Calculated properties

crystal; symmetry; case; functional; remark; ionization potential [eV]
tetragonal CrPO5; P4/n, no. 85; sheet, 2 layers thick; optPBE-vdW; -; 7.38
(0001) rhombohedral BiAs3 surface; R-3m, no. 166; thickness t = 3.7 Å; HSE06 hybrid DFT; -; 5.58
FeSb2O6; -; (100) film, ≈9 Å thick, O → Se substitution at the outermost O sites; DFT-LDA; -; 5.48
(110) tetragonal In2K3Br5 surface; I4/mmm, no. 139; thickness t = 6.5 Å; r2SCAN meta-GGA; -; 4.96
(110) high-pressure orthorhombic FeP4 surface; -; thickness t = 8.9 Å; DFT-LDA; -; 5.50
(110) orthorhombic BiAg2SbSe4 surface; Imma, no. 74; thickness t = 14.3 Å; SG4; -; 4.21
monoclinic In4Se3S; Pm, no. 6; sheet, 2 layers thick; r2SCAN+D3(BJ); doubtful; 5.91
In3Al2N4As; R3m; (11-20) surface, 5.3 Å film; DFT (PBEsol); -; 4.97
(11-20) rhombohedral CuKCl2 surface; R-3m, no. 166; thickness t = 9.7 Å; DFT (PBEsol); -; 5.30
BaZrF6; Cmme; (110) surface, 12.6 Å film; DFT (PBEsol); -; 8.39
CoCl3; -; sheet; N12-SX; -; 8.22
(010) monoclinic TlKO surface; C2/m, no. 12; thickness t = 7.2 Å; r2SCAN meta-GGA; -; 3.77
(10-10) trigonal RhKSe2 surface; P-3m1, no. 164; thickness t = 6.6 Å; optB88-vdW; -; 4.39
(010) monoclinic PbAg2Br4 surface; C2/m, no. 12; thickness t = 11.2 Å; vdW-DF2; -; 6.23
monoclinic TiHf3S2Se6; C2, no. 5; sheet, 2 layers thick; vdW-DF-C09; -; 5.74
ZnCaAsCl; -; sheet; r2SCAN meta-GGA; -; 5.05